First-principles data

| Crystal | Symmetry | Functional | Result |
|---|---|---|---|
| monoclinic SrAu<sub>2</sub>F<sub>8</sub> | P2/c | hybrid DFT (HSE06) | calculated E<sub>gap</sub> 4.4 eV |
| rhombohedral Al<sub>8</sub>B<sub>4</sub>C<sub>3</sub>(11-20) slab | R-3c | DFT (r2SCAN) | E<sub>surf</sub> 1.4 J m-2 |